IrN2 (P21/c): theory against experiment

Bulk modulus. In the lab it is 428 GPa. Calculations give 367 GPa with r²SCAN.